With MACE-MPA-0 (machine-learned potential), we obtain for ZrTa2Ga4 [I4/mmm] a formation energy of -0.33 eV per atom.
With SevenNet-0 (machine-learned potential), we obtain for Heusler Co2FeIn [Fm-3m] a formation energy of 0.04 eV per atom.
Calculations on Cu$_2$RuW [I$\bar{4}$m2] with DFT-HSE06 yield a formation energy of 0.23 eV per atom.
With DFT-HSE06, we obtain for In$_3$HfY$_2$ [P4/mmm] a formation energy of -0.43 eV per atom.
Calculations on CdZn$_3$Au$_4$La$_2$ [C222] with WC (remark: doubtful: it includes the strain energy of another functional's geometry) yield a formation energy of -0.50 eV per atom.
Calculations on ordered Sn$_{0.6}$Si$_{0.3}$Ge$_{0.1}$ [R3m] with DFT-PBEsol yield a formation energy of 0.11 eV per atom.
Calculations on GaZn$_3$ [I4/mmm] with DFT (LDA) yield a formation energy of 0.05 eV per atom.
With DFT-r2SCAN, we obtain for HgB$_2$C$_8$N$_8$ [P$\bar{3}$m1] (remark: doubtful: it includes the strain energy of another functional's geometry) a formation energy of 0.32 eV per atom.
With SCAN, we obtain for SnCuNb$_4$ [I422] (remark: doubtful: it includes the strain energy of another functional's geometry) a formation energy of 0.01 eV per atom.
Calculations on NiCuHf$_2$ [Amm2] with DFT (LDA) yield a formation energy of -0.32 eV per atom.
Calculations on W$_2$VCN$_2$ [C2] with vdW-DF-C09 (remark: doubtful: it includes the strain energy of another functional's geometry) yield a formation energy of -0.88 eV per atom.
With DFT-r2SCAN, we obtain for ZnCd$_2$STe$_2$ [I$\bar{4}$m2] a formation energy of -0.63 eV per atom.
Calculations on tetragonal Be₂CuGaTe₄ [#121] with SCAN (remark: doubtful: it includes the strain energy of another functional's geometry) yield a formation energy of -0.36 eV per atom.
With DFT (LDA), we obtain for GaIn$_3$Mg$_2$O$_8$ [R$\bar{3}$m] (remark: doubtful: it includes the strain energy of another functional's geometry) a formation energy of -2.28 eV per atom.
With DFT-HSE06, we obtain for TaRu3AlZn [I4/mmm] a formation energy of -0.59 eV per atom.
With SevenNet-0 (machine-learned potential), we obtain for MoTi$_5$CN$_5$ [P3m1] a formation energy of -1.39 eV per atom.
Calculations on MgBaAs$_2$ [P$\bar{6}$m2] with MS2 (remark: doubtful: it includes the strain energy of another functional's geometry) yield a formation energy of -0.77 eV per atom.
Calculations on PbCd$_4$Te$_5$ [R3m] with MACE-MPA-0+D3(BJ) (machine-learned potential) yield a formation energy of -0.29 eV per atom.
Calculations on AlGaBAs$_3$ [Imm2] with DFT-PBEsol yield a formation energy of -0.09 eV per atom.
With PET-OMAD-S (machine-learned potential), we obtain for LiCa2NTe [P4/mmm] a formation energy of -1.17 eV per atom.
With PET-MAD-S 1.6 (machine-learned potential), we obtain for Y6SnSiC2 [Fm-3m] a formation energy of -0.72 eV per atom.
With SCAN+rVV10, we obtain for Al$_2$Co [Fm$\bar{3}$m] a formation energy of -0.27 eV per atom.
With optPBE-vdW, we obtain for SnAg$_2$SSe$_2$ [Cmc2$_1$] a formation energy of -0.24 eV per atom.
With SCAN+rVV10, we obtain for GaLi$_2$BS$_4$ [I$\bar{4}$] (remark: doubtful: it includes the strain energy of another functional's geometry) a formation energy of -1.10 eV per atom.